DFT results

crystal	symmetry	experiment	method	E_form [eV/atom]
A15 V3Ge	Pm-3n	formation enthalpy = -141.2 kJ/mol, or -0.3659 eV/atom (cubic, 298 K)	r2SCAN+D3(BJ)	-0.41